Q: What does MS2 give for Nb₃GeO₆ (space group P6₃22, no. 182) (ε_biax = +0.8% in the (0001) plane)?
A: The density of states N(E) averaged over approximately EF ± 0.4 eV is 0.427 states/eV per atom.

Q: What does DFT (r2SCAN) give for HfRuGe (space group Pnma, no. 62)?
A: The density of states N(E) averaged over approximately EF ± 0.4 eV is 0.341 states/eV per atom and the structural energy difference relative to the P-62m form is 42.75 meV/atom.

Task: estimate the hybrid DFT (HSE06) result for MnCo₅Tl₆ (space group Cmmm, no. 65) (ε_biax = +1% in the (001) plane).
Answer: density of states N(E) averaged over approximately EF ± 0.4 eV 0.362 states/eV per atom, near-EF spin polarization -12.33 %, largest local magnetic moment (spin contribution) 4.634 μB, E_strained − E_unstrained 2.462 meV/atom and mean in-plane stress σ∥ (positive = tensile) 0.651 GPa

Task: estimate the LDA (VWN) result for Pt₈Cu₃AgGa₄ (space group Immm, no. 71) (pressurized to 10 GPa).
Answer: density of states N(E) averaged over approximately EF ± 0.4 eV 0.252 states/eV per atom

Q: What does BEEF-vdW give for Ga3Al5N7P (space group P3m1)?
A: The density of states N(E) averaged over approximately EF ± 0.4 eV is 0.057 states/eV per atom.

Task: estimate the mTASK result for TaMo₃S₈ (space group Imm2, no. 44) (same cell size and shape as TaMo₃Se₈).
Answer: density of states N(E) averaged over approximately EF ± 0.4 eV 0.208 states/eV per atom

Q: What does hybrid DFT (HSE06) give for HfTiZr₂O₂ (space group Pm, no. 6) (Pm ordered phase, 46% dissimilar pairs)?
A: The density of states N(E) averaged over approximately EF ± 0.4 eV is 0.252 states/eV per atom.

Q: What does HSE06+D3(BJ) give for Zr₂Pt₂Se₅Te₃ (space group P3m1, no. 156) (ε_biax = -1.2% in the (0001) plane)?
A: The density of states N(E) averaged over approximately EF ± 0.4 eV is 0.187 states/eV per atom.

Q: What does DFT (r2SCAN) give for NiCo₅Ge₃ (space group P6₃/mcm, no. 193) (pressurized to 4 GPa)?
A: The density of states N(E) averaged over approximately EF ± 0.4 eV is 0.750 states/eV per atom, the near-EF spin polarization is -10.82 % and the largest local magnetic moment (spin contribution) is 1.351 μB.

Q: What does rSCAN give for HfCoSi (space group Pnma, no. 62)?
A: The density of states N(E) averaged over approximately EF ± 0.4 eV is 0.644 states/eV per atom.

Q: What does DFT-PBEsol give for Ti₃GeN₂ (space group P6₃/mmc, no. 194) (ε_biax = -2.25% in the (11-20) plane, all other strains zero)?
A: The density of states N(E) averaged over approximately EF ± 0.4 eV is 0.420 states/eV per atom, the E_strained − E_unstrained is 19.91 meV/atom and the mean in-plane stress σ∥ (positive = tensile) is -12.98 GPa.

Task: estimate the WC result for NiAs-type IrSn (space group P6₃/mmc, no. 194).
Answer: density of states N(E) averaged over approximately EF ± 0.4 eV 0.442 states/eV per atom